r2SCAN gives LiMg14AlO16 (space group Pmmm) a minimum anti-site pair energy of -0.34 eV.
r2SCAN gives chalcopyrite CuGaS2 (space group I-42d) a minimum anti-site pair energy of 1.23 eV.
r2SCAN predicts that Ir₄Fe (space group I4/m) has a minimum anti-site pair energy of 0.28 eV.
r2SCAN predicts that spinel CdHo₂S₄ has a minimum anti-site pair energy of 1.23 eV.